DFT results

LiSn2B4 (Amm2) by rev-vdW-DF2 → formation energy 0.44 eV per atom
γ-TiFeH2 (Cmmm, no. 65), initial space group Cmmm by PBE → formation energy -0.28 eV per atom
BaSrHfZrO6 (Pmmm) by BLYP (remark: doubtful: it includes the strain energy of another functional's geometry) → formation energy -3.55 eV per atom
InYAl2N4 (Pmm2) by PW91 (remark: doubtful: it includes the strain energy of another functional's geometry) → formation energy -0.88 eV per atom
ordered Si1.5Ge0.5C (Cm, no. 8) by PET-MAD-S 1.6 (machine-learned potential) → formation energy 0.13 eV per atom
MgSn3O4 (Cm, no. 8) by SevenNet-l3i5+D3(BJ) (machine-learned potential) (remark: doubtful: it relaxed to a cell whose proportions differ from the given one's by over 8%) → formation energy -1.49 eV per atom
PdNi5Al6 (C2/m, no. 12) by MACE-MPA-0 (machine-learned potential) → formation energy -0.67 eV per atom
Ba2ZrTiO6 (Fm-3m, no. 225) by LAK (remark: doubtful: it includes the strain energy of another functional's geometry) → formation energy -3.53 eV per atom